Calculated properties

crystal & space group & system & functional & N(E) within ~0.2 eV of E_F [states/eV per atom] \\
\hline
BaAl4 & I4/mmm & - & PBEsol+D3(BJ) & 0.268 \\
CdO & Fm-3m & (001) surface, 9.4 Å film & DFT-LDA & 0.175 \\